a mean-field microkinetic model on RPBE//rev-vdW-DF2 (worse than guessing on published processes) predicts that thermal ALD of Rh on Rh(111) from [RhCl(PF3)2]2, then (CH3)3CNH2 (doses: 10 Pa for 2 s then 100 Pa for 10 s, with 5 s purges) (remark: this model missed its lab check; no growth of Rh; that may be false, as this functional puts deposition too far uphill) has a net growth per cycle (GPC) of Rh at 100 °C of 0.00 atoms/nm² and a net growth per cycle (GPC) of Rh at 200 °C of 0.00 atoms/nm².
a mean-field microkinetic model on RPBE//rev-vdW-DF2 (worse than guessing on published processes) predicts that thermal atomic layer deposition of RhSi from [RhCl(CO)2]2 and then Si3H8 on the silicon-terminated RhSi(011) surface (MnP structure, b < a < c) (doses: 10 Pa for 2 s then 100 Pa for 10 s, with 5 s purges) (remark: this model missed its lab check; growth from the precursor alone may be false; the model has no sink for the precursor's carbon, so any that stays limits growth; some by-products' volatility is assumed; saturation is unsure, as dense layers rebuild the surface; no growth of RhSi; that may be false, as this functional puts deposition too far uphill; not yet steady) has a net growth per cycle (GPC) of Rh at 100 °C of 0.032 atoms/nm² and a net growth per cycle (GPC) of Si at 100 °C of 0.019 atoms/nm².